DFT results

- MoInO4 (Cmmm, #65): PBEsol calculated bandgap energy 0.0 eV
- Ag4AuSnSb2 (P-4m2, #115): HSEsol calculated bandgap energy 0.0 eV
- VSeSN3Cl2 (P-1, #2): r²SCAN+rVV10 calculated bandgap energy 0.9 eV
- Fe2Rh8Zn2SnPb3 (I4/mmm, #139), uniaxial strain ∥ [001]: +0.8%: PBEsol+DMFT calculated bandgap energy 0.0 eV